We ran DFT (PBEsol) on CsScS2 (space group P63/mmc) (-3% [1-100] uniaxial strain) and found that its volume is 24.5 Å³ per atom.
When Ca2SbH (space group P4/nmm) is calculated with DFT (PBEsol), the volume is 22.0 Å³ per atom.